Calculations on the (001) surface of Ca2NiSi3 (Fddd) (no spin) with GGA-PBEsol yield an E_surf of 1.23 J m⁻².

Calculations on Ti4Co7Ge4 (Fd-3m) with r²SCAN yield an incompressibility of 185 GPa.

Calculations on SbAsO4 (P21/m) (scheme: MBD-FI, parts: layers) with HSE06+TS (on r2SCAN+D4's structures) yield an interlayer binding energy at the HSE06+TS level of 23.2 meV/Å^2.

Calculations on the TiWC2(10-10) surface (P63/mmc) with r²SCAN yield an E_vac − E_F of 4.19 eV.

Calculations on a neutral missing O atom in Pb4TiIr3O14 (R-3m) (under oxygen-rich conditions) with r²SCAN yield an E_form of -0.60 eV.

With r2SCAN+rVV10, we obtain for Na3Zn4InF12 (R3) a shear modulus of 31 GPa and a Young modulus of 83 GPa.

With r2SCAN+rVV10, we obtain for Cs4Zr5O12 (P-3m1) a mean atomic volume of 16.3 Å3/atom.

Calculations on Mo20FeSi42 (P2) with HSE06 yield a calculated energy gap of 0.52 eV.